At the PBEsol level, the (100) surface of CaPbO3 (Pnma) (8.9 Å film) shows an EA of 5.50 eV.

According to PBEsol, the (100) surface of BaMoO4 (P21/m) (13.8 Å film) has an EA of 2.09 eV.

At the GAM level, the (10-10) surface of Ga3N2P (P31m) (15.3 Å film) shows an EA of 4.33 eV.

According to PBEsol, the (001) surface plane of monoclinic SnSr2S3 (C2/c, #15) (7.9 Å film) has an EA of 1.72 eV.

At the r²SCAN+rVV10 level, a neutral Cl vacancy in a sheet of PdCl2 (36-atom cell) shows an EA of 5.62 eV.

According to PBEsol, the (100) surface plane of monoclinic ordered Sr0.2Ca0.8S (C2/m, #12) (5.8 Å film) has an EA of 3.21 eV.

At the LDA level, the (11-20) surface plane of trigonal ordered Na0.5Li0.5BeAs (P-3m1, #164) (9.5 Å film) shows an EA of 3.48 eV.

At the r2SCAN level, the (11-20) surface plane of rhombohedral Sr2AsI (R-3m, #166) (9.1 Å film) shows an EA of 2.09 eV.